Computed values

TaMoN2 (P6_3/mmc) (ε_biax = +0.75% in the (10-10) plane) was studied in MACE-MPA-0 (machine-learned potential), where its volume equals 10.7 Å³ per atom.
TiTaRu2 (Fm-3m) was studied in revPBE, where its mean Fermi velocity equals 3.338 10⁵ m/s.